Calculated properties

Q: What does r2SCAN give for Y₂ZnGe₂ (space group C2/m, no. 12)?
A: The (ρλ)_max (worst transport axis) is 53.9 ×10⁻¹⁶ Ω m².

Task: estimate the r2SCAN result for MnCuSb₂ (space group P3̄m1, no. 164).
Answer: (ρλ)_max (worst transport axis) 19.8 ×10⁻¹⁶ Ω m²

Task: estimate the r2SCAN result for Eu3Cu2Zn2P4 (space group P-3m1).
Answer: (ρλ)_max (worst transport axis) 250 ×10⁻¹⁶ Ω m² and transport spin polarisation 100 %

Task: estimate the r2SCAN+rVV10 result for Y₈Bi₃Sb₃ (space group C2, no. 5).
Answer: (ρλ)_max (worst transport axis) 75.2 ×10⁻¹⁶ Ω m² and transport spin polarisation 40 %

Task: estimate the r2SCAN result for MgCu₂P₂ (space group P3̄m1, no. 164).
Answer: (ρλ)_max (worst transport axis) 20.4 ×10⁻¹⁶ Ω m²

Q: What does r2SCAN give for Sc2Zn3Ga (space group Pmm2)?
A: The (ρλ)_max (worst transport axis) is 18.3 ×10⁻¹⁶ Ω m² and the transport spin polarisation is -9 %.

Task: estimate the r2SCAN result for La3Pt4Ga2 (space group C2/m).
Answer: (ρλ)_max (worst transport axis) 29.6 ×10⁻¹⁶ Ω m²

Q: What does r2SCAN give for ScZr₂Zn (space group Cm, no. 8)?
A: The (ρλ)_max (worst transport axis) is 26.0 ×10⁻¹⁶ Ω m².